Simulation summary

Compound, Space group, System, Theory, Remark, Result
"missing O atom near the interface of amorphous SiO₂ with amorphous InGaZnO₄, atomistic model 2", -, "1.3 Å into the amorphous InGaZnO4 from interface 2, total charge 0, reaction: the O vacancy + H2 → 2 H on its cations", DFT-r2SCAN, "one path at one site in one model; an end point may not be fully relaxed; more than one step, with one saddle converged; not checked against measurements", activation energy of the reverse reaction 1.37 eV
bare (111)-oriented copper surface, -, "C atom (in C2H5S; bonded to 3 H and C) of the adsorbed product of the step EtSH → SEt* + H* (EtSH dissociates at a bond to H), coverage 1.14 per nm²", r2SCAN on r2SCAN+rVV10 geometries, the product may have lower forms, "ground-state QTAIM charge of C 0.01 e; Bader charge of C with the core hole (hole charge included) -1.09 e; number of electrons gained by the adsorbate on core-hole formation from Bader analysis, which overestimates the charge transfer 0.44"
(0001) surface of β-Si₃N₄ bearing 6.0 NH₂ and 6.0 NH per square nanometer, -, "band of the antisymmetric N-H stretch of hydrogen-bonded NH2 bonded to Si (the lower in wavenumber of 2 such; 3 modes per cell) at the reacting site after the step N-MoF5* + NH3 → N-MoF4(NH2)* + HF (earlier: MoF6 binds at N-H and loses F as HF; one surface proton had also moved), 1.5 nm² cell", r2SCAN+rVV10, the product may have lower forms, average bond length for the stretching mode 1.013 Å; Cartesian harmonic force constant k coupling the two atoms along their bond 41.2 eV/Å²; hydrogen-bond length from H to F or N 2.18 Å
bulk GaAs (F-43m) in which 3.7% of the arsenic sites are occupied by silicon (impurity density 8.1×10²⁰ cm⁻³), -, "periodic array of neutral dopants, at the undoped r2SCAN lattice", DFT-r2SCAN, not checked against measurements, calculated strain-only band gap change ΔEg on doping 0.010 eV
"bare, unpassivated amorphous InGaZnO₄", -, "O atom (in HO2; bonded to O, and to Zn of the surface; accepting an H bond from O) of reacted H2O2 (split into HO2 (on Zn) and H (on O)), coverage 0.86 per nm²", r2SCAN ΔSCF on r2SCAN+rVV10 geometries, "its lab check passed, but had no case like this; one small patch, and a learned potential made the glass; other products may be lower", initial-state component of the O 1s binding energy shift with respect to the substrate line 1.29 eV
the gas-phase dissociation CoCl2(NH3) → CoCl2 + NH3, -, -, CCSD(T)//ωB97X-D3(BJ), not checked against measurements, bond dissociation energy (BDE) at 0 K 1.13 eV
V_O at the 180° (010) domain wall in orthorhombic Pca2_1 Hf₀.₅Zr₀.₅O₂, -, "with the tetragonal pattern kept and the polar layers in register, cations ordered in planes that alternate along c, charge 0, defect at (0.25, 0.25, 0.25) of the non-polar parent's cell, 4-fold O site, one defect per 53 Å² of wall, wall moving with oxygen staying in its cation tetrahedron", LDA on r2SCAN+rVV10 geometries, not checked against measurements, "barrier to the wall stepping through the defect in the more favourable direction 0.051 eV; barrier to the wall stepping through the defect in the less favorable direction 0.140 eV; largest overall uphill energy for the domain wall to get past the defect, easier of the two directions 0.154 eV; ΔE_barrier for the DW to pass the defect, overall, harder direction 0.188 eV; domain-wall motion barrier without the defect, for the same wall area 0.080 eV"
fivefold-coordinated site on ScF₃(100), -, "reaction Sc* + F* + H(Me2amd)(g) → Sc(Me2amd)* + HF(g) (Me2amd = N,N'-dimethylacetamidinate) at a top Sc atom (originally bonded to 5 F), 1.62 nm² cell", HSE06-D3(BJ)//r2SCAN+rVV10, not checked against measurements, energy of reaction for ligand uptake -0.24 eV
a-TiO₂ with an OH site density of 4.1 sites/nm², -, "acetylacetone (enol) adsorbed, 1.46 nm² cell", r2SCAN+rVV10, not checked against measurements; one patch of a glass that a learned potential made, E_ads of the molecule (negative = bound) -1.24 eV
"MFM capacitor at 0 V (ferroelectric: tetragonal P4mm PbTiO₃ (001), both electrodes: Pd (001))", -, "16 cation planes thick, ending in TiO2 below and PbO above, fcc Pd strained to fit the film, abrupt single-domain model", LDA on r2SCAN+rVV10 geometries, "not checked against measurements; carriers spilled into the film in r2SCAN+rVV10, so barriers and fields reflect a pinned band edge, not the interface; such voltages were far off in lab checks, mostly with the wrong sign", built-in bias from the top-minus-bottom electron barrier difference at zero electric displacement 0.69 V
Ga in place of one Rh atom 2.3 Å below the Al/Rh-terminated RhAl(110) surface, -, -, rev-vdW-DF2, this method missed its lab check on pure metals, "substitution energy of Ga for Rh (Ga referenced to gas-phase GaH₃ minus 3/2 H₂, Rh to solid Rh) 0.71 eV; segregation energy ΔE_seg referenced to a like site 4.3 Å beneath the surface (negative values favour this site) -0.81 eV"
amorphous indium gallium zinc oxide with an atomic ratio of In:Ga:Zn = 1:4:1, -, "In atom (with a share of the trapped electrons; neighbours O at 2.08, 2.16, 2.35 and 2.42 Å; nearest metal Ga at 2.67 Å; 1.68 Å from the defect) at an O vacancy (charge 0; the missing O was bonded to 1 In and 1 Ga; nearest metals Ga at 1.6 Å, In at 1.7 Å, Ga at 2.8 Å, Zn at 3.0 Å and Ga at 3.7 Å)", r2SCAN ΔSCF, not checked against measurements; a learned potential made the glass, indium 3d core-level binding energy minus its mean value in the film without defects -0.28 eV
decomposition step of surface-bound cyclic CCHCH(O)CHCH to cyclic CCCH(O)CHCH plus adsorbed H on Ru(101̄1), -, -, rev-vdW-DF2, this method missed its lab check, activation energy (Ea) relative to the adsorbed reactant state 0.90 eV
polar orthorhombic (Pca21) Hf0.5Zr0.5O2 with Bi on 12.5% of the cation sites and compensating vacancies on 3.12% of the O sites, -, "stress-free, one quasi-random Hf14Zr14Bi4O62 cell", DFT-PBEsol, not checked against measurements, "Hill average of the bulk modulus, KH 165 GPa; isotropic aggregate shear modulus, (GV + GR)/2 76 GPa"
CH₃CH₂CH₂_ads → CH₃CH₂CH_ads + H_ads on silicon-terminated Mo₃Si(110), -, -, RPBE//rev-vdW-DF2, not checked against measurements, ΔE of reaction with adsorbates at infinite separation 0.77 eV
sinoite (Si₂N₂O), -, "As interstitial, in the lowest form on its migration path", DD-r2SCAN, a rival form or path lies close; not checked against measurements, "relaxation volume of the defect with charge -1, electron chemical potential at the VBM 11.8 Å3; relaxation volume for q = -1, EF at the CBM 1.7 Å3"
ferroelectric LiTaO₃, "R3c, no. 161", substitutional N impurity at the O site, r2SCAN with HSE06 band edges, this method missed its lab check on levels, "0–0 transition energy for electron capture starting from charge state 0 3.32 eV; reorganisation energy λ for electron capture by a centre of charge 0 1.35 eV; mean energy of the phonons coupled to electron capture by a center of charge 0 60 meV; HR factor S, lower limit (e⁻ capture, charge state 0) 22.6; classical electron capture barrier for charge state 0 0.72 eV; emission bandwidth at 300 K for electron capture by a center of charge 0 0.74 eV"
CNC(CH₃)NC* on Co(0001), -, -, optB88-vdW//rev-vdW-DF2, the same calculation in rev-vdW-DF2 missed its lab check, E_f [CH₄(g)/NH₃(g)/H₂(g) reference] 5.12 eV
gas-phase electron-impact dissociative ionization RhH₂Cl + e⁻ → RhHCl⁺ (rearranged) + H + 2e⁻, -, -, B2GP-PLYP-D3(BJ)//ωB97X-D3(BJ), "not checked against measurements; a species has a lower, rearranged form", thermochemical threshold Eth(0 K) 10.68 eV
ζ-Nb₂O₅, -, Mo interstitial, DD-RSH-CAM, the guest may have taken a host atom's site, dNN(Mo–O) at q = +5 1.76 Å
gas-phase reaction InBr3 + HF → InFBr2 + HBr, -, -, transition-state theory on r2SCAN-D4//ωB97M-V, not checked against measurements; the saddle lies below the separated products; a lower saddle may have been missed; the barrier from the reactants' complex may be much higher, common logarithm of the pseudo-unimolecular rate constant in s⁻¹ at 200 °C with the co-reactant at 100 Pa 0.2; common logarithm of the pseudo-unimolecular rate constant in s⁻¹ at 300 °C with the co-reactant at 100 Pa 1.5; common logarithm of the pseudo-unimolecular rate constant in s⁻¹ at 400 °C with the co-reactant at 100 Pa 2.1
"2×1-reconstructed Si(001), otherwise H-terminated", -, "reaction SiCl3* + H* → SiCl2* + HCl(g) (elimination from an adsorbed fragment; the group's Cl leaves with the other site's H, and its Si atom bonds to that site) at neighbouring atoms of two dimers in one row (Ge-SiCl3 and Ge-H), 2.36 nm² cell", HSE06-D3(BJ)//r2SCAN+rVV10 with a CCSD(T) cluster correction, not checked against measurements, "reaction energy including product desorption 1.96 eV; ΔE(ads. products), pre-desorption reaction energy 1.76 eV; E_des (product) 0.20 eV"
aqueous [Fe(NH2OH)(OH)(H2O)4]⁺, -, "octahedral, quintet, ligand bound by 1 amine N, protonated at O on N; ligand, in any protonation state: hydroxylamine", B3LYP-D4/C-PCM with no outer waters, -, Fe–N(amine) bond length 2.255 Å; iron–hydroxide bond length 1.986 Å; distance from Fe to the nearest coordinated water oxygen 2.201 Å; d_max(Fe–OH2) 2.217 Å
antipolar orthorhombic (Pbca) ZrO2 with Y on 3.12% of the cation sites and Ta on 3.12% of the cation sites, -, "stress-free, one quasi-random Zr30YTaO64 cell", DFT-r2SCAN, not checked against measurements, ΔE vs. Pca2_1 -10.3 meV per formula unit
Si₄O₅N₂/Si(001) interface, -, "Si dangling bond (backed by three Si, a centre of the Pb family) with N in place of the Si near the interface, 0.9 Å into the Si from interface 1", DFT-r2SCAN, one site in one model; not checked against measurements, passivation reaction energy (negative if exothermic) exchanging atoms with N2 molecules and Si (Fermi level at mid-gap of Si) -1.34 eV
amorphous SiO₂ surface with 4.1 fluorine atoms per square nanometer, -, "etch step (*O)2SiF2 + HF(g) + H2O(g) → (*O)SiF3 + *OH + H2O(g) (HF breaking the Si-O back bond, with H2O as the proton's relay), at the Si that starts bonded to F at 1.56, F at 1.58, O at 1.60 and O at 1.61 Å, whose 1.61 Å bond breaks, 1.45 nm² cell", r2SCAN+rVV10, "not checked against measurements; one patch of a glass that a learned potential made; one site of one small amorphous model; the surface is metastable, as it has a lower form", simultaneous adsorption energy of both reactant molecules (below zero when bound) -1.15 eV; reaction energy from separated reactants to separated products -0.39 eV; energy change on forming the adsorbed products from the separated reactants -1.03 eV; energy required to desorb the volatile reaction product 0.64 eV
pair of neutral Ar and Ca atoms in vacuum, -, "lowest electronic state found, the interaction energy over the bare nuclei's repulsion", scalar-relativistic r2SCAN, not checked against measurements, Coulomb screening factor for atoms 1.1 Å apart 0.0140; Coulomb screening factor for atoms 1.2 Å apart 0.0110; Coulomb screening factor for atoms 1.3 Å apart 0.00854; Coulomb screening factor for atoms 1.4 Å apart 0.00660; Coulomb screening factor for atoms 1.5 Å apart 0.00506; Coulomb screening factor for atoms 1.6 Å apart 0.00383
gas-phase dissociation Te(NMe2) → Te + NMe2, -, -, PBE0-D3(BJ)//ωB97X-D3(BJ), not checked against measurements, bond dissociation energy (BDE) at 0 K 1.89 eV
scission of Al(CH₃)₃Br* into Al(CH₃)₃* and Br* on γ-TiAl(110) terminated by Al, -, -, harmonic transition-state theory on rev-vdW-DF2, "this method missed its lab check on barriers; only an estimate, as no saddle converged", "log₁₀ of the forward rate constant kf (s⁻¹) at 200 °C 9.3; log₁₀ of the forward rate constant kf (s⁻¹) at 300 °C 10.0; log₁₀ of the forward rate constant kf (s⁻¹) at 400 °C 10.4; log10 of the reverse rate coefficient in s⁻¹ per surface site at 300 °C, for unit coverages of the reacting species 8.0"
AlN (aluminum nitride), -, "substitutional Ni impurity at the Al site, in the growth that favours it most, with chemical potentials relative to the elements of 0 eV for Ni and -2.23 eV for Al", r2SCAN with HSE06 band edges, not checked against measurements, energy of formation for net charge +2 with the electron chemical potential at the VBM 1.92 eV; energy of formation for net charge +1 with the electron chemical potential at the VBM 2.00 eV; energy of formation for net charge 0 with the electron chemical potential at the VBM 2.75 eV; energy of formation for net charge -1 with the electron chemical potential at the VBM 5.41 eV; energy of formation for net charge -2 with the electron chemical potential at the VBM 10.19 eV; defect formation energy with EF halfway between the VBM and CBM 2.61 eV
m-HfO₂, -, "Mo interstitial migration, path: the lowest for long-range travel along one line, charge +2", DFT-r2SCAN, not checked against measurements, diffusion energy barrier 2.89 eV
gas-phase electron-impact dissociative ionization Si(NC₄H₈) + e⁻ → Si⁺ + NC₄H₈ + 2e⁻, -, ligand: pyrrolidino, PBE0-D3(BJ)//ωB97X-D3(BJ), not checked against measurements, thermochemical threshold Eth(0 K) 11.99 eV